First-principles data

- LiNdCl₄ in I4₁/a, no. 88: r2SCAN+rVV10 heat of formation -2.53 eV atom⁻¹
- Ba₂AgTaO₅ in Cmmm, no. 65: r2SCAN heat of formation -2.69 eV atom⁻¹
- BaSrZr2O6 in Pmc21: r2SCAN heat of formation -3.58 eV atom⁻¹
- NaBe2BO4 in I-42m: r2SCAN heat of formation -2.49 eV atom⁻¹
- Li₂Zr₄O₃ in R3̄m, no. 166: r2SCAN heat of formation -1.91 eV atom⁻¹
- SnSiSeS in P2₁/m, no. 11: r2SCAN+rVV10 heat of formation -0.24 eV atom⁻¹
- K2Zn21Se22 in P-4m2: r2SCAN+rVV10 heat of formation -0.85 eV atom⁻¹
- RaIn₂Te₄ in Cccm, no. 66: r2SCAN+rVV10 heat of formation -0.92 eV atom⁻¹
- Mg₈RhTi₃₁N₄₀ in P4/m, no. 83: r2SCAN heat of formation -1.74 eV atom⁻¹
- Cu₄Hf₃O₈ in R3̄m, no. 166: r2SCAN heat of formation -2.29 eV atom⁻¹
- BaZr12C9O6 in C2/m: r2SCAN heat of formation -1.87 eV atom⁻¹
- LaFe₃Si₂ in P6₃/mmc, no. 194: r2SCAN heat of formation -0.46 eV atom⁻¹
- TiTa₃S₆ in Pmma, no. 51: r2SCAN+rVV10 heat of formation -1.41 eV atom⁻¹
- BaGe in I41/amd: r2SCAN+rVV10 heat of formation -0.69 eV atom⁻¹
- ScHf₂N in P3m1, no. 156: r2SCAN heat of formation -1.07 eV atom⁻¹
- Ir3Ga in Pm-3m: r2SCAN heat of formation -0.05 eV atom⁻¹